Compound	Case	Method	Remark	Result
the reaction HCOOH* → COOH* + H* on Rh(111) precovered with 1.9 acac per nm²	1.57 nm² cell, acac: acetylacetonate	rev-vdW-DF2	this method missed its lab check on clean surfaces' barriers	intrinsic activation energy of the surface step, from the adsorbed reactant 0.39 eV; reverse barrier height, E<sub>b</sub>,rev, from products at infinite separation on the surface 1.18 eV
reaction Mo(CH2CHCH2)Cp(CO)2* → Mo(CH2CHCH2)Cp(CO)* + CO* on Mo(321) precovered with 10.8 O per nm²	surface cell area 1.67 nm²	RPBE//rev-vdW-DF2	an adsorbed state may be short-lived; it may split as it lands; the barrier may be far too high, as the path may not begin at the reactant's lowest pose; the saddle has no imaginary mode on a rigid slab; the reactant is unbound in this method, so this means little	intrinsic activation energy of the surface step, from the adsorbed reactant 3.25 eV